WO(P₂O₇) [C2/m]
functional: r2SCAN+rVV10
percentage change in lattice constant a for a volume change of 1%: 0.91
Δb/b (%) per 1% ΔV/V: 0.04
Δc/c_0 in percent at a ΔV/V_0 of 1%: 0.01

Sr-Al compound SrAl₄ [I4/mmm]
functional: r²SCAN
wavenumber shift per unit pressure of the highest-lying mode: 9.5 cm-1/GPa
γ_i of the highest-frequency mode: 1.48
minimum mode Grüneisen parameter for frequencies at or above 50 cm-1: 1.16
B: 57 GPa

SrSi₂O₅ [Cmce]
functional: r²SCAN
average linear coefficient of thermal expansion (CTE) at 100 K: 5.1 ppm/K
average linear coefficient of thermal expansion (CTE) at 200 K: 8.1 ppm/K
average linear coefficient of thermal expansion (CTE) at 300 K: 9.6 ppm/K
average linear coefficient of thermal expansion (CTE) at 400 K: 10.5 ppm/K
average linear coefficient of thermal expansion (CTE) at 500 K: 11.0 ppm/K
average linear coefficient of thermal expansion (CTE) at 700 K: 11.5 ppm/K

Sr₃Co(CN)₃ [P6₃/m], electrons in the conduction band
functional: r2SCAN+SOC
remark: The undoped crystal's own electrons and holes change the coefficient by 10 μV/K or more up to 10¹⁸ per cm³ at 900 K, and the second set's often at heavier doping and lower temperature too. Those values hang on the gap, and on giving electrons and holes the same relaxation time. r2SCAN usually makes a gap too narrow. HSE06 gives these bands a gap of 1.68 eV
max. power factor/τ (T = 300 K): 4.0 ×10¹⁰ W/(m K² s)
max. power factor/τ (T = 600 K): 11 ×10¹⁰ W/(m K² s)
max. power factor/τ (T = 900 K): 17 ×10¹⁰ W/(m K² s)

SrNb₂O₃(PO₄)₂ [R3̄m], positive charge carriers (holes)
functional: HSE06+SOC
Seebeck coefficient α for a doping density of 1e+18/cm³ at 300 K: 750 μV K⁻¹
Seebeck coefficient α for a doping density of 1e+19/cm³ at 300 K: 551 μV K⁻¹
Seebeck coefficient α for a doping density of 1e+20/cm³ at 300 K: 353 μV K⁻¹
Seebeck coefficient α for a doping density of 1e+21/cm³ at 300 K: 154 μV K⁻¹

BaPtAsO₆ [P312]
functional: r²SCAN
Ba phonon band center: 91 cm-1
Pt phonon band center: 192 cm-1
As phonon band center: 273 cm-1
O phonon band center: 453 cm-1

Sn₃(PO₄)F₃ [R3]
functional: r²SCAN
elastic stiffness C15: 2.2 GPa

manganese zirconium sulfide MnZrS₃ [P2₁/m]
functional: r²SCAN
Mn phonon band center: 141 cm-1
Zr phonon band center: 173 cm-1
S phonon band center: 250 cm-1

C₆H₄CuN₅ [P1̄], positive charge carriers (holes)
functional: r2SCAN+SOC
remark: The holes are so heavy that they may hop rather than move in bands, which the calculation assumes
Seebeck coefficient α for a doping density of 1e+18/cm³ at 600 K: 779 μV K⁻¹
Seebeck coefficient α for a doping density of 1e+19/cm³ at 600 K: 580 μV K⁻¹
Seebeck coefficient α for a doping density of 1e+20/cm³ at 600 K: 382 μV K⁻¹
Seebeck coefficient α for a doping density of 1e+21/cm³ at 600 K: 181 μV K⁻¹

lutetium molybdenum oxide Lu₂MoO₆ [C2/c]
functional: r²SCAN
static dielectric constant: 18.0

PdO₂ (palladium(IV) oxide) [P6₃mc], evaluated at temperature T = 300 K
functional: r2SCAN+rVV10
3rd-order/2nd-order force ratio in percent for thermal displacements with classical statistics: 12
100 × τ_4ph⁻¹/τ_total⁻¹ for heat-carrying modes: 7
off-diagonal contribution to lattice thermal conductivity in percent: 0.00

chalcopyrite cadmium tin diphosphide [I4̄2d]
functional: HSE06+SOC
S_undoped(900 K): -418 μV K⁻¹